Calculated properties

Q: What does r2SCAN+rVV10 give for a freestanding (111)-oriented ZrO2 thin film 6 cation layers thick, cut from the ferroelectric orthorhombic Pca2_1 phase (polar axis c, 1 × (OH⁻ on +P face, H⁺ on −P face) per 46 Å² cell, 1 Sr on Zr sites and 1 O vacancy per cell, dopants in the outermost cation plane on the positive side) (remark: not checked against measurements; includes a lasting rearrangement of the host)?
A: The solution energy relative to rock-salt SrO and monoclinic ZrO2 is -1.715 eV per Sr.